DFT results

trigonal Ru3Ag2Co7 (P3m1, trigonal) / SCAN+rVV10 / DOS near EF (about ±0.4 eV) 0.842 states/eV per atom / spin polarisation near the Fermi level -34.30 % / max. atomic spin moment ms 1.933 μ_B
orthorhombic CrTe5 (Cmcm, orthorhombic) / r2SCAN+rVV10 / DOS near EF (about ±0.4 eV) 0.414 states/eV per atom / spin polarisation near the Fermi level 63.79 % / max. atomic spin moment ms 3.086 μ_B
InSb (Cmcm) / DFT-LDA / DOS near EF (about ±0.4 eV) 0.419 states/eV per atom
Ti8Co3Cu (C222) / r2SCAN meta-GGA / DOS near EF (about ±0.4 eV) 1.323 states/eV per atom
tetragonal SnPb9Si2 (P-4m2, tetragonal) / DFT (PBEsol) / DOS near EF (about ±0.4 eV) 0.267 states/eV per atom
hexagonal SrCd6Zn4 (P-6m2, hexagonal) / DFT (PBEsol) / DOS near EF (about ±0.4 eV) 0.285 states/eV per atom
trigonal AgPtB (P-3m1, trigonal), uniaxially strained by -3% along [11-20] / HSE06 hybrid DFT (remark: doubtful: the cells may differ in a second way, such as a distortion that only some of them made, so their differences needn't come from the stated change) / DOS near EF (about ±0.4 eV) 0.307 states/eV per atom
orthorhombic Co6Fe3Al2In (Immm, orthorhombic), uniaxial strain ∥ [100]: -2.25%, transverse dimensions constant / HSE06 hybrid DFT / DOS near EF (about ±0.4 eV) 0.302 states/eV per atom / spin polarisation near the Fermi level -19.56 % / max. atomic spin moment ms 3.195 μ_B